* ScRhTe (space group F-43m): r2SCAN+rVV10 shear modulus G 53 GPa, Young modulus 140 GPa
* Ac2MnO5 (space group Pnma): r2SCAN+rVV10 shear modulus G 77 GPa, Young modulus 194 GPa
* chalcopyrite BeSiAs2: r2SCAN+rVV10 shear modulus G 64 GPa, Young modulus 154 GPa
* La4TeS3 (space group P63/mmc): DFT (r2SCAN) shear modulus G 39 GPa, Young modulus 100 GPa